First-principles data

## acac(ads) + HCOOH(ads) → Hacac(ads) + HCOO(ads) on Mo(111), Hacac: acetylacetone (enol), acac: acetylacetonate
rev-vdW-DF2 results
remark: not checked against measurements
surface reaction energy ΔE, each adsorbate in its own cell: 0.03 eV

## the reaction Si(CH3)2(N(C(CH3)(NCH3))(CH3))* → Si(CH3)(N(C(CH3)(NCH3))(CH3))* + CH3* on Ni(111)
harmonic transition-state theory on RPBE//rev-vdW-DF2 results
log10(k$_{1}$/s⁻¹), forward step, T = 200 °C: 3.3
log10(k$_{1}$/s⁻¹), forward step, T = 300 °C: 5.0
log10(k$_{1}$/s⁻¹), forward step, T = 400 °C: 6.1
base-10 logarithm of the per-site reverse rate constant in s⁻¹ at 300 °C and unit coverages: 4.9

## NiAl(110) (clean surface), C atom (bonded to 2 H, C and S) of intact adsorbed EtSH, at a coverage of 1.08/nm²
RPBE ΔSCF on r2SCAN+rVV10 geometries results
remark: its lab check passed, but had no case like this
C 1s binding energy (referenced to the Fermi level, calibrated to one measured line): 285.32 eV

## amorphous In-Ga-Zn oxide (In:Ga:Zn = 4:1:1), O atom (bonded to 4 In at 2.10 to 2.33 Å), defect-free, quenched sample 2
HSE06 on r2SCAN geometries results
remark: such values missed their lab check; a learned potential made the glass; the sign means little, as η is near 1
¹⁷O quadrupole coupling C_Q (eQV_zz/h): 2.42 MHz